Simulation summary

According to RPBE//rev-vdW-DF2, the reaction Cu(CH3CH(CH3)NC(CH3)NC(CH3)CH3)* → Cu* + CH3CH(CH3)NC(CH3)NC(CH3)CH3* on Al/Cu-terminated θ-CuAl2(101) has an activation barrier from the adsorbed reactant of 0.31 eV.
According to RPBE//rev-vdW-DF2, the dissociation of adsorbed CHCHCHCHCCH2C into adsorbed CHCCHCHCCH2C and H on Ir(100) has an activation barrier from the adsorbed reactant of 0.09 eV.
At the rev-vdW-DF2 level, the elementary step CH3OH* → CH3O* + H* on PF3-covered Ru(0001) with 2.9 preadsorbed PF3 per nm² (A = 1.02 nm²) (remark: this method missed its lab check on clean surfaces' barriers) shows an activation barrier from the adsorbed reactant of 0.91 eV, a reverse activation barrier from the separately adsorbed products of 1.45 eV and an energy of the transition state less that on the clean surface, both relative to the gas of 0.01 eV.
According to rev-vdW-DF2, the reaction MoO2(acac)2* → MoO2(acac)* + acac* on Mo(321) precovered with 7.8 O per nm² (1.67 nm² cell, acac: acetylacetonate) (remark: this method missed its lab check on clean surfaces' barriers; DFT didn't follow the whole path) has an activation barrier from the adsorbed reactant of 0.92 eV and an energy of the transition state relative to the gas-phase reactant of -2.64 eV.